Computed values

We ran DFT-PBEsol on ScNi2Al2(100) (No. 129) (5.7 Å thick layer) and found that its density of states within about 0.2 eV of the Fermi level is 0.772 states/eV per atom.

When Bi substituting for Sn in Ba2Ir2SnSi (P4mm) (1 in 4) is calculated with DFT-PBEsol, the substitution energy is 0.61 eV.

When Zr3Al2O(001) (No. 213) (3.7 Å thick layer) is calculated with SevenNet-0 (machine-learned potential), the surface energy is 1.63 J/m².

When MgLaPdSi2 (No. 119) is calculated with r²SCAN+SOC, the density of states within about 0.4 eV of the Fermi level is 0.253 states/eV per atom.

When a neutral cadmium-on-tin antisite (Cd(Sn)) in ordered CdSn0.5Si0.5O3 (No. 146) (40 atoms/cell) is calculated with DFT-HSE06, the mean outward shift of the defect site's first shell of neighbours is 0.095 Å and the largest shift of a host atom is 0.130 Å.

We ran AM05 on a lutetium substitutional on scandium (Lu(Sc)) in Ba3Sc2ZrO9 (No. 164) (1/4 substitution) and found that its density of states within about 0.4 eV of the Fermi level is 0.830 states/eV per atom.

We ran MGGAC on Ba4AgGe(001) (No. 15) (9.2 Å thick layer) and found that its density of states within about 0.2 eV of the Fermi level is 0.922 states/eV per atom.

When a neutral vacancy on the tungsten sublattice (V(W)) in WMnFe4 (No. 216) (24 atoms/cell) is calculated with DFT-r2SCAN, the mean outward shift of the defect site's first shell of neighbours is 0.018 Å and the largest shift of a host atom is 0.045 Å.

We ran DFT-HSE06 on CoRuNi4Cu6 (No. 8) (remark: doubtful: it includes the strain energy of another functional's geometry) and found that its energy of mixing from RuNi2Cu3 and CoNi2Cu3 in the Pm structure is -49.61 meV/atom.

When Zn2SnGeAs4 (I-4) is calculated with DFT (LDA), the volume is 23.6 Å³ per atom.

We ran DFT-r2SCAN on a thin film exposing the (100) face of ZrRu2Si2 (~8 Å thick, indexed on the ordered crystal's axes) and found that its density of states within about 0.2 eV of the Fermi level is 0.553 states/eV per atom.

When Ruddlesden–Popper Sr3Ti2O7 (No. 139) is calculated with B1WC, the calculated widest gap near the Fermi level is 3.274 eV and the calculated gap between filled and empty levels is 3.274 eV. Experiment gives it a band gap of 3.2 eV (layered perovskite).